DFT results

Q: What does GLLB-SC give for HfZr2TiO8 (Cm) (at 12 GPa)?
A: The effective mass of electrons is 1.26 m_e.

Q: What does GFN1-xTB (tight binding) give for ordered W<sub>0.5</sub>Mo<sub>0.5</sub>S<sub>2</sub> (R3m) (ε<sub>biax</sub> = +2.4% in the (0001) plane)?
A: The effective mass of electrons is 0.79 m_e.

Task: estimate the DFT (PBE) result for BiTiBaLiO<sub>6</sub> (F-43m) (at 12 GPa).
Answer: effective mass of electrons 0.36 m_e

Task: estimate the WC result for Cu2Cd3P10 (R3m) (+1% uniaxial strain along [1-100], other dimensions held) (remark: doubtful).
Answer: effective mass of electrons 0.22 m_e

Task: estimate the DFT (PBEsol) result for LuAl3O6 (R3).
Answer: effective mass of electrons 0.39 m_e

Q: What does optB88-vdW give for MgZn5O6 (P31m)?
A: The effective mass of electrons is 0.18 m_e.

Task: estimate the DFT (r2SCAN) result for ZrSiC2 (R3m) (on the lattice of TiSiC2).
Answer: effective mass of electrons 0.48 m_e

Task: estimate the optB88-vdW result for 2H-WSe2 (P63/mmc).
Answer: effective mass of electrons 0.46 m_e

Q: What does DFT (PBE) give for a freestanding sheet of Sn<sub>2</sub>ZrS<sub>3</sub>Se<sub>3</sub> (lattice parameters set to TiSn<sub>2</sub>S<sub>3</sub>Se<sub>3</sub> values)?
A: The effective mass of electrons is 0.38 m_e.

Task: estimate the r²SCAN+D3(BJ)-ATM result for LiTaTeO6 (Imma).
Answer: effective mass of electrons 0.65 m_e

Q: What does DFT (PBE) give for Sn<sub>2</sub>LaKO<sub>6</sub> (I-42m)?
A: The effective mass of electrons is 0.31 m_e.

Task: estimate the LDA (VWN) result for MoSeTe (P-6m2) (remark: doubtful).
Answer: effective mass of electrons 0.46 m_e

Q: What does PBE+D3(BJ) give for In2PI (R3m) (remark: doubtful)?
A: The effective mass of electrons is 0.42 m_e.

Q: What does DFT (PBEsol) give for ordered PbZr<sub>0.5</sub>Ti<sub>0.5</sub>O<sub>3</sub> (P4/mmm) (remark: doubtful)?
A: The effective mass of electrons is 0.26 m_e.

Task: estimate the mBJ result for ordered Na<sub>0.25</sub>Li<sub>0.75</sub>H (Pmmm) (ε<sub>biax</sub> = -1.5% in the (100) plane) (remark: doubtful).
Answer: effective mass of electrons 0.54 m_e

Q: What does DFT (PBEsol) give for GeSi<sub>2</sub>O<sub>6</sub> (C2)?
A: The effective mass of electrons is 0.52 m_e.

Q: What does DFT (PBE) give for Sc<sub>2</sub>BaSi<sub>2</sub> (P4mm) (remark: doubtful)?
A: The effective mass of electrons is 2.43 m_e.

Task: estimate the DFT (PBE) result for PbAg<sub>2</sub>GeSe<sub>4</sub> (I-4) (-1% uniaxial deformation along [110]) (remark: doubtful).
Answer: effective mass of electrons 0.45 m_e

Q: What does DFT (PBEsol) give for Tl2RbBiI6 (Fm-3m)?
A: The effective mass of electrons is 0.59 m_e.

Q: What does DFT (PBEsol) give for InGaAl2N4 (P-6m2) (at 2 GPa)?
A: The effective mass of electrons is 0.18 m_e.

Q: What does LAK give for Al<sub>2</sub>B<sub>4</sub>N<sub>3</sub>As<sub>3</sub> (Amm2) (lattice parameters set to Al<sub>2</sub>B<sub>4</sub>N<sub>3</sub>P<sub>3</sub> values)?
A: The effective mass of electrons is 0.59 m_e.

Q: What does r²SCAN+D3(BJ) give for HgGaSSe (P-6m2) (remark: doubtful: the gap is so narrow that the bands may be inverted)?
A: The effective mass of electrons is 0.07 m_e.

Task: estimate the DFT (PBEsol) result for ordered AlP<sub>0.5</sub>As<sub>0.5</sub> (R3m) (at 8 GPa).
Answer: effective mass of electrons 0.29 m_e

Task: estimate the PBE+D3(BJ) result for ScSbSe2Te (R3m) (+2.25% uniaxial strain along [1-100], other dimensions held) (remark: doubtful).
Answer: effective mass of electrons 0.48 m_e